DFT results

hexagonal RhRu3(10-10) slab [P6_3/mmc] by r2SCAN meta-GGA → γ_surf 2.94 J/m2
rhombohedral ZnCo4Ti3(01-15) slab [R-3m] by r2SCAN meta-GGA → γ_surf 2.59 J/m2
monoclinic Tl4As2S5(20-1) slab [Cm] by r2SCAN+rVV10 → γ_surf 0.25 J/m2
MgZnPtO4 [Imma], (001) surface by r2SCAN meta-GGA → γ_surf 1.53 J/m2
NaIn2Ga [Pnma], (201) surface by r2SCAN+rVV10 → γ_surf 0.61 J/m2
monoclinic MoCrLaCaO6(11-1) slab [Pc] by r2SCAN meta-GGA (remark: may be polar) → γ_surf 1.44 J/m2
ilmenite-type TlSbO3(0001) slab [R-3] by r2SCAN+rVV10 → γ_surf 0.14 J/m2
orthorhombic AlSmO3(100) slab by r2SCAN meta-GGA → γ_surf 1.74 J/m2
tetragonal InCu2BSe4(103) slab [I-42m] by r2SCAN meta-GGA → γ_surf 0.42 J/m2
hexagonal BeFe4Dy(11-20) slab [P6/mmm] by r2SCAN meta-GGA → γ_surf 2.03 J/m2
orthorhombic Ti2ZrSb(111) slab [Cmcm] by r2SCAN meta-GGA → γ_surf 1.64 J/m2
trigonal Ga2Co3Ti(0001) slab [P-3m1] by r2SCAN meta-GGA → γ_surf 1.84 J/m2
Mn4FeGa5 [P4/mmm], (100) surface by r2SCAN meta-GGA → γ_surf 1.55 J/m2
trigonal Fe4TaHf(01-11) slab [P-3m1] by r2SCAN+rVV10 → γ_surf 3.11 J/m2
orthorhombic CoVB3(111) slab [Cmcm], no spin by r2SCAN meta-GGA → γ_surf 2.64 J/m2
hexagonal AlFe3Sc2(11-21) slab [P6_3/mmc] by r2SCAN meta-GGA → γ_surf 1.98 J/m2
Li4BaPd2 [P42/mnm], (301) surface by r2SCAN meta-GGA → γ_surf 0.66 J/m2
rhombohedral Bi3AsTe3S3(10-17) slab [R3m] by r2SCAN+rVV10 → γ_surf 0.42 J/m2
Sr2NiUO6 [P21/c], (10-2) surface by r2SCAN+U → γ_surf 1.04 J/m2
Ti3Pt [Pm-3n], (221) surface by r2SCAN meta-GGA → γ_surf 2.27 J/m2
orthorhombic Ga2SrB2O7(111) slab [Cmcm] by r2SCAN meta-GGA → γ_surf 1.09 J/m2
HfTiN [P3m1], (01-13) surface by r2SCAN meta-GGA → γ_surf 2.21 J/m2
tetragonal InLiTe2(102) slab [I-42d] by r2SCAN+rVV10 → γ_surf 0.45 J/m2
Ba2ZnS3 [Pnma], (011) surface by r2SCAN meta-GGA → γ_surf 0.54 J/m2